Within HSE, the S_{Si}–Ni_{i} center in silicon (charge +1, spin 1/2, about C1 symmetry, nucleus: Si with 4 Si at 2.35 to 2.37 Å, 4.79 Å from the atom with the most spin) (remark: the isotropic part lacks core polarization) is found to have an isotropic hyperfine interaction with the ²⁹Si nucleus of -31.9 MHz and an axial component b of the ²⁹Si hyperfine tensor (A∥ = a + 2b) of -2.49 MHz.
Within HSE, Ni on Si's site in 3C-SiC (F-43m) (3C polytype, charge +1, spin 1/2, about C3v symmetry, nucleus: Si with 4 C at 1.87 to 1.91 Å, 3.08 Å from the atom with the most spin, mean of 6 alike) (remark: the isotropic part lacks core polarization) is found to have an isotropic hyperfine interaction with the ²⁹Si nucleus of -5.04 MHz and an axial component b of the ²⁹Si hyperfine tensor (A∥ = a + 2b) of -0.30 MHz.
Within PBEsol on HSE06 geometries, the C_{Si}–Hf_{Si} center in β-silicon nitride (charge +1, spin 1/2, about C1 symmetry, nucleus: Si with 4 N at 1.70 to 1.77 Å, 3.28 Å from the atom with the most spin) (remark: the isotropic part lacks core polarization) is found to have an isotropic hyperfine interaction with the ²⁹Si nucleus of 5.03 MHz and an axial component b of the ²⁹Si hyperfine tensor (A∥ = a + 2b) of -0.64 MHz.
Within HSE, the C_{N}–C_{N} center in disilicon dinitride oxide (Cmc2_1, #36) (charge -1, spin 1/2, about C1 symmetry, nucleus: Si with 1 O at 1.63 Å, 2 N at 1.73 to 1.74 Å and 1 C at 1.78 Å, 1.78 Å from the atom with the most spin) (remark: the isotropic part lacks core polarization) is found to have an isotropic hyperfine interaction with the ²⁹Si nucleus of 30.2 MHz and an axial component b of the ²⁹Si hyperfine tensor (A∥ = a + 2b) of -1.51 MHz.
Within PBEsol on HSE06 geometries, the point defect V_{Zr} in zircon (ZrSiO4) (charge -1, spin 1/2, about C1 symmetry, nucleus: Si with 4 O at 1.61 to 1.70 Å, 1.7 Å from the atom with the most spin) (remark: this charge is never the stable one; the state is in doubt; the isotropic part lacks core polarization) is found to have an isotropic hyperfine interaction with the ²⁹Si nucleus of 27.8 MHz and an axial component b of the ²⁹Si hyperfine tensor (A∥ = a + 2b) of -0.68 MHz.
Within r2SCAN on HSE06 geometries, the S_{O}–H_{i} center in α-quartz silica (charge 0, spin 1/2, about C1 symmetry, nucleus: Si with 3 O at 1.60 to 1.61 Å and 1 S at 2.09 Å, 2.64 Å from the atom with the most spin) (remark: this charge is never the stable one; the isotropic part lacks core polarization) is found to have an isotropic hyperfine interaction with the ²⁹Si nucleus of -12.0 MHz and an axial component b of the ²⁹Si hyperfine tensor (A∥ = a + 2b) of -1.52 MHz.
Within r2SCAN on HSE06 geometries, the point defect Co_{Hf} in hafnon (hafnium silicate) (charge -1, spin 2, about C2v symmetry, nucleus: Si with 4 O at 1.63 to 1.64 Å, 3.61 Å from the atom with the most spin, mean of 2 alike) (remark: the isotropic part lacks core polarization) is found to have an isotropic hyperfine interaction with the ²⁹Si nucleus of -3.84 MHz and an axial component b of the ²⁹Si hyperfine tensor (A∥ = a + 2b) of -0.83 MHz.
The point defect Ag_{Si} in zincblende SiGe (an ordered alloy, charge -1, spin 1, about C3v symmetry, nucleus: Si with 4 Ge at 2.40 Å, 7.84 Å from the atom with the most spin, mean of 6 alike) was studied in DD-PBE0 on HSE06 geometries (remark: the ground state is unsure; the isotropic part lacks core polarization), where its isotropic hyperfine interaction with the ²⁹Si nucleus equals -5.26 MHz and its axial component b of the ²⁹Si hyperfine tensor (A∥ = a + 2b) equals -1.21 MHz.